{"compound": "NH3 adsorbed on Si-terminated NbSi2(10-12) precovered with 5.9 N per nm²", "system": "1.53 nm² cell", "method": "rev-vdW-DF2", "remark": "the surface itself rearranges; the layer rearranges into a lower form than its reference; an adsorbed state may be short-lived", "Bader charge on the adsorbate (net) [e]": 0.05, "ΔWF on adsorption [eV]": -0.98, "highest-frequency harmonic mode of the adsorbate [cm⁻¹]": 3433}
{"compound": "Cl* on H-precovered, Al/Ni-terminated NiAl(110) (12.8 H/nm²)", "system": "surface cell area 0.94 nm²", "method": "rev-vdW-DF2", "Bader charge on the adsorbate (net) [e]": -0.81, "ΔWF on adsorption [eV]": 0.20, "highest-frequency harmonic mode of the adsorbate [cm⁻¹]": 223}
{"compound": "clean monoclinic WO3(001) substrate after NH2 adsorption", "system": "molecularly adsorbed at 0.92 per nm²", "method": "r²SCAN+rVV10", "Bader charge on the adsorbate (net, positive for electron loss) [e]": 0.08, "shift in the local vacuum level above the surface upon adsorption [eV]": -0.61, "magnitude of the net Hirshfeld spin moment on the adsorbate [μ_B]": 0.92}
{"compound": "N2H4 adsorbed on Mo(110) already carrying 1.7 C6H6 adsorbates per square nanometre", "system": "surface cell area 1.75 nm²", "method": "rev-vdW-DF2", "Bader charge on the adsorbate (net) [e]": -0.03, "ΔWF on adsorption [eV]": -0.41, "highest-frequency harmonic mode of the adsorbate [cm⁻¹]": 3322}
{"compound": "AlI3 adsorbate on the CoAl(110) slab with mixed Al–Co termination and a pre-existing adlayer of 3.3 PF3 units per nm²", "system": "surface cell area 0.91 nm²", "method": "rev-vdW-DF2", "remark": "an adsorbed state may be short-lived", "Bader charge on the adsorbate (net) [e]": 0.25, "ΔWF on adsorption [eV]": -0.02, "highest-frequency harmonic mode of the adsorbate [cm⁻¹]": 386}
{"compound": "SiH3CH3 adsorbed on Si-terminated MnP-type RhSi(011) (axes b < a < c) precovered with 20.2 Rh per nm²", "system": "surface cell area 1.58 nm²", "method": "rev-vdW-DF2", "remark": "it may split as it lands", "Bader charge on the adsorbate (net) [e]": 0.37, "ΔWF on adsorption [eV]": -0.50, "highest-frequency harmonic mode of the adsorbate [cm⁻¹]": 3025}
{"compound": "HCOOH adsorbed on the (211) face of rhodium with an existing adlayer of 1.7 acac/nm²", "system": "1.78 nm² cell, acac: acetylacetonate", "method": "rev-vdW-DF2", "Bader charge on the adsorbate (net) [e]": -0.02, "ΔWF on adsorption [eV]": -0.21, "highest-frequency harmonic mode of the adsorbate [cm⁻¹]": 3009}
{"compound": "CHC(O)CHCC/RuAl(110) with mixed Al/Ru termination", "method": "rev-vdW-DF2", "Bader charge on the adsorbate (net) [e]": -2.41, "adsorption-induced work function change at a coverage of one adsorbate per 1.01 nm² [eV]": -0.17, "highest-frequency harmonic mode of the adsorbate [cm⁻¹]": 3049}